Computed values

CdMnS2 [R3m], (11-20) surface, 8.2 Å film; HSE06 hybrid DFT (remark: not the ground state); E_vac − E_CBM: 3.6 eV
Bi3SbSTe5 [P1], neutral vacant Te site (site 5 of 5), 30 atoms per supercell; HSE06 hybrid DFT; calculated maximum gap around the Fermi energy: 0.539 eV; calculated HOMO-LUMO gap: 0.539 eV